Simulation summary

According to HSEsol+SOC, the (010) surface of BaO3 [Aea2] (10.7 Å film) has an electron affinity of 1.0 eV. According to PBEsol, the (11-20) surface of Pb3Sn2Se4Te [R3m] (4.3 Å film) has an electron affinity of 3.5 eV. At the optB86b-vdW level, a sheet of BiAs3S6 [P21/m] (2 layers) shows an electron affinity of 4.5 eV. At the HSE06 level, a freestanding sheet of Sn4Ge4Se5Te3 [Pm] (1L nanosheet) (remark: doubtful) shows an electron affinity of 3.5 eV.